DFT results

We ran DFT-PBEsol on Ni2AuAg (space group Pmm2) and found that its electronic DOS in a window of about ±0.2 eV centered on the Fermi energy is 1.173 states/eV per atom, its mean Fermi velocity ⟨vF⟩ is 2.360 10⁵ m/s, its DOS spin polarization near EF is -60.73 % and its largest local magnetic moment (spin contribution) is 0.361 Bohr magnetons. When InNaSe (space group P4/mmm) is calculated with WC (remark: doubtful), the electronic DOS in a window of about ±0.2 eV centered on the Fermi energy is 0.336 states/eV per atom.